First-principles data

Q: What does PBEsol on HSE06 geometries give for a substitutional Co atom in elemental silicon (charge 0, spin 1/2, about C3v symmetry, nucleus: Si with 4 Si at 2.36 to 2.38 Å, 5.92 Å from the atom with the most spin, mean of 6 alike) (remark: not fully relaxed; another electronic state than HSE06's; may be spin-contaminated; the isotropic part lacks core polarization)?
A: The Fermi-contact hyperfine coupling a for silicon-29 is 0.54 MHz and the anisotropic ²⁹Si hyperfine constant b (A∥ = a + 2b) is 0.29 MHz.